Calculated properties

Formula; Space group; Method; Result
NbSb3O8; Pc; r²SCAN; "rms displacement of O along the a axis at 298 K 0.093 angstrom; square root of the b-axis mean-square displacement of O at 298 K 0.081 angstrom; r.m.s. amplitude of thermal vibration of O along the c-axis at T = 298 K 0.087 angstrom"
europium bismuth sulfide (EuBi2S4); #62; r²SCAN; "rms displacement of Eu along the a axis at 298 K 0.135 angstrom; square root of the b-axis mean-square displacement of Eu at 298 K 0.093 angstrom; r.m.s. amplitude of thermal vibration of Eu along the c-axis at T = 298 K 0.120 angstrom; rms displacement of Bi along the a axis at 298 K 0.118 angstrom; square root of the b-axis mean-square displacement of Bi at 298 K 0.108 angstrom; r.m.s. amplitude of thermal vibration of Bi along the c-axis at T = 298 K 0.133 angstrom"
mu-Nb7Co6; -; r²SCAN; "r.m.s. amplitude of thermal vibration of Nb along the c-axis at T = 298 K 0.068 angstrom; √⟨u_⊥c²⟩ of Nb at 298 K 0.069 angstrom; r.m.s. amplitude of thermal vibration of Co along the c-axis at T = 298 K 0.074 angstrom; √⟨u_⊥c²⟩ of Co at 298 K 0.066 angstrom"
CuMgP2O7; #2; r²SCAN; "rms displacement of P along the a axis at 298 K 0.066 angstrom; square root of the b-axis mean-square displacement of P at 298 K 0.060 angstrom; r.m.s. amplitude of thermal vibration of P along the c-axis at T = 298 K 0.067 angstrom; rms displacement of O along the a axis at 298 K 0.087 angstrom; square root of the b-axis mean-square displacement of O at 298 K 0.084 angstrom; r.m.s. amplitude of thermal vibration of O along the c-axis at T = 298 K 0.094 angstrom"
RuIn3; P42/mnm; r²SCAN; "r.m.s. amplitude of thermal vibration of Ru along the c-axis at T = 298 K 0.068 angstrom; √⟨u_⊥c²⟩ of Ru at 298 K 0.063 angstrom; r.m.s. amplitude of thermal vibration of In along the c-axis at T = 298 K 0.098 angstrom; √⟨u_⊥c²⟩ of In at 298 K 0.092 angstrom"
wurtzite-stannite Cu2ZnGeS4; Pmn21; r²SCAN; "rms displacement of Cu along the a axis at 298 K 0.119 angstrom; square root of the b-axis mean-square displacement of Cu at 298 K 0.117 angstrom; r.m.s. amplitude of thermal vibration of Cu along the c-axis at T = 298 K 0.111 angstrom; rms displacement of Zn along the a axis at 298 K 0.105 angstrom; square root of the b-axis mean-square displacement of Zn at 298 K 0.105 angstrom; r.m.s. amplitude of thermal vibration of Zn along the c-axis at T = 298 K 0.102 angstrom"
barium lanthanum ruthenium oxide (BaLa2RuO7); #14; r²SCAN; "rms displacement of Ru along the a axis at 298 K 0.063 angstrom; square root of the b-axis mean-square displacement of Ru at 298 K 0.066 angstrom; r.m.s. amplitude of thermal vibration of Ru along the c-axis at T = 298 K 0.065 angstrom; rms displacement of O along the a axis at 298 K 0.093 angstrom; square root of the b-axis mean-square displacement of O at 298 K 0.101 angstrom; r.m.s. amplitude of thermal vibration of O along the c-axis at T = 298 K 0.094 angstrom"
Gd2S3-type Y2O3; Pnma; r²SCAN; "rms displacement of Y along the a axis at 298 K 0.066 angstrom; square root of the b-axis mean-square displacement of Y at 298 K 0.060 angstrom; r.m.s. amplitude of thermal vibration of Y along the c-axis at T = 298 K 0.070 angstrom; rms displacement of O along the a axis at 298 K 0.078 angstrom; square root of the b-axis mean-square displacement of O at 298 K 0.076 angstrom; r.m.s. amplitude of thermal vibration of O along the c-axis at T = 298 K 0.088 angstrom"